Compound; Symmetry; Case; Theory; Remark; Initial-state Be 1s binding-energy shift with respect to the pristine crystal [eV]; Final-state term of the Be 1s CLS (referenced to the defect-free bulk) [eV]
wurtzite beryllium oxide; P63mc, no. 186; H interstitial (H(i)), charge -1, atom: Be with 4 O at 1.58 to 1.67 Å, 3.2 Å from the defect; r2SCAN ΔSCF; "such values missed their lab check, which had only other elements; functionals differ on Be's initial-state shifts"; -0.74; 0.00